DFT results

We ran DFT-LDA on GaHf3MnSb2Zr2 (Amm2) (spin polarization neglected) (remark: doubtful: it includes the strain energy of another functional's geometry) and found that its E − EFM (FM-initialized reference) is 412.2 meV per Mn atom.
When Sc4WMn5 (P4/mmm) (no spin) is calculated with rVV10 (remark: doubtful: it includes the strain energy of another functional's geometry), the E − EFM (FM-initialized reference) is 190.1 meV per Mn atom.
We ran SCAN on Au5Mn (Pmmn) (spin polarization neglected) (remark: doubtful: it includes the strain energy of another functional's geometry) and found that its E − EFM (FM-initialized reference) is 3221 meV per Mn atom.
We ran GGA-PBEsol on GaLiMn2O6 (R3) (spin polarization neglected) and found that its E − EFM (FM-initialized reference) is 872.9 meV per Mn atom.
When Mn2Hf2CSi2 (I4/mmm) (spins alternating (001) planes) is calculated with AM05 (remark: doubtful: it includes the strain energy of another functional's geometry), the E − EFM (FM-initialized reference) is 1.53 meV per Mn atom.
We ran MS-B86bl on GeMn2Pd4Si (Amm2) (magnetic moments reversed on every other (110) plane) (remark: doubtful: it includes the strain energy of another functional's geometry) and found that its E − EFM (FM-initialized reference) is 53.71 meV per Mn atom.
We ran HSE on CdMnSSe (Pmm2) (magnetic moments reversed on every other (110) plane) (remark: doubtful: it includes the strain energy of another functional's geometry) and found that its E − EFM (FM-initialized reference) is 20.03 meV per Mn atom.
We ran AM05 on HgMn4O5 (I4/m) (spin polarization neglected) (remark: doubtful: it includes the strain energy of another functional's geometry) and found that its E − EFM (FM-initialized reference) is 1413 meV per Mn atom.